Computed values

With DD-RSH-CAM, we obtain for H_i in Ti3Ba4O10 in #42 a trap level E_t − E_v (+/-) of 3.97 eV and a trap depth E_c − E_t (+/-) of 1.00 eV. Calculations on Mo at infinite dilution in CuNi3 in #221 with r2SCAN meta-GGA (remark: it replaces Cu; with a chemical potential of 0.0 eV for the replaced atom) yield a solution energy referenced to the solute's elemental chemical potential of -0.45 eV. With r2SCAN meta-GGA, we obtain for Hf at infinite dilution in Ti3SiC2 in #194 (remark: it replaces Ti; with a chemical potential of -1.5 eV for the replaced atom) a solution energy referenced to the solute's elemental chemical potential of -1.30 eV. Calculations on neutral V_Cu in Heusler GaCu2Sc (Cu-rich conditions) with r2SCAN meta-GGA yield an energy of formation with atoms fixed at their unrelaxed positions of 0.61 eV and a change in total magnetic moment of 0.0 μ_B. With r2SCAN meta-GGA, we obtain for a (110)-oriented surface of InNi2Gd2 in #65 (half a plane of In termination above Ni) a perpendicular relaxation of the outermost indium atoms away from the slab's central plane of -0.08 angstrom. Calculations on Ta_Si in 4H-SiC (2a site at (0, 0, 0)) with r2SCAN with HSE06 band edges (remark: further charges may be stable) yield a ZPL (h⁺ capture at q = 0) of 2.35 eV, a reorganisation energy λ for hole capture by a centre of charge 0 of 0.34 eV, an avg. phonon energy (h⁺ capture at q = 0) of 80 meV, a lower bound on the Huang–Rhys factor S for hole capture in charge state 0 of 4.2, a classical activation barrier to radiationless hole capture at a centre of charge 0 of 2.95 eV and a photoluminescence peak energy for radiative recombination of a valence-band hole with the defect in charge state 0 of 2.00 eV. Calculations on C on O's site in BaAl4O7 in Pnma (site 8d at 0.19 0.53 0.15, in the growth that favours it most) with r2SCAN with HSE06 band edges yield a defect formation energy ΔH_D,q (q = +4, E_F = E_V) of -7.06 eV, a defect formation energy ΔH_D,q (q = +3, E_F = E_V) of -4.20 eV, a defect formation energy ΔH_D,q (q = +2, E_F = E_V) of -1.27 eV, a defect formation energy ΔH_D,q (q = +1, E_F = E_V) of 1.69 eV, a defect formation energy ΔH_D,q (q = -1, E_F = E_V) of 7.11 eV and a defect formation energy ΔH_D,q (q = -2, E_F = E_V) of 11.33 eV. Calculations on N_O in MgSrBaSi2O7 in #4 (2a site at (0.35, 0.33, 0.74)) with r2SCAN with HSE06 band edges yield an emission bandwidth at 300 K for electron capture by a center of charge 0 of 0.76 eV. Calculations on V_Si in chalcopyrite CdSiAs2 (defect formation energy minimized over growth conditions) with r2SCAN with HSE06 band edges (remark: further charges may be stable) yield a defect formation energy ΔH_D,q (q = +3, E_F = E_V) of 2.03 eV, a defect formation energy ΔH_D,q (q = +2, E_F = E_V) of 1.26 eV, a defect formation energy ΔH_D,q (q = +1, E_F = E_V) of 1.59 eV, a defect formation energy ΔH_D,q (q = 0, E_F = E_V) of 1.83 eV, a defect formation energy ΔH_D,q (q = -1, E_F = E_V) of 2.98 eV and a defect formation energy ΔH_D,q (q = -2, E_F = E_V) of 4.09 eV. With r2SCAN meta-GGA, we obtain for a (100)-oriented surface of IrMnSi in #62 (Mn termination above Ir) a direction-averaged surface stress (tensile positive) of -0.4 N/m. With r2SCAN meta-GGA, we obtain for Si at infinite dilution in ZnRh5Sc2B2 in #127 (remark: it replaces Zn; with a chemical potential of -1.38 eV for the replaced atom) a solution energy referenced to the solute's elemental chemical potential of -2.73 eV. With r2SCAN meta-GGA, we obtain for a dilute Cr solute in Ni3PtSi4 in P21/m (remark: it replaces Ni) a solution energy E_sol at solute saturation of 0.49 eV, a volume change of 2.8 Å³ per solute atom and a μ_solute of 1.7 μ_B. Calculations on MoSb in #129 with r2SCAN+rVV10 yield an exfoliation energy per unit area of 37.0 meV/Å^2, an E_exf per atom of 96 meV/atom, a density of states D(E_F) of the free-standing layer of 0.29 per eV per atom, a monolayer WF of 4.61 eV and a layer thickness between outermost atomic planes of 5.10 angstrom. Calculations on the (10-11) surface of PdZrF6 in R-3 (ending in half a plane of Pd over F) with r2SCAN meta-GGA yield a perpendicular relaxation of the outermost palladium atoms away from the slab's central plane of -1.05 angstrom. With r2SCAN+rVV10, we obtain for Ba5SiO4Br6 in #15 a mean atomic volume of 26.7 Å³/atom. Calculations on C_Si–B_Si in zinc-blende Si0.5Ge0.5 (ordered alloy structure) with HSE06 hybrid DFT (remark: B_Si–C_Si(-1) can rearrange into a lower defect; B_Si(-1) can rearrange into a lower defect; C_Si(0) can rearrange into a lower defect) yield a pairing energy (positive if bound) for Fermi level at the valence band maximum of -0.12 eV, a pairing energy (positive if bound) for Fermi level in the middle of the gap of -0.12 eV, a pairing energy (positive if bound) for Fermi level at the conduction band minimum of -0.12 eV and a pairing energy (positive if bound) for neutral pair from neutral constituents of -0.12 eV.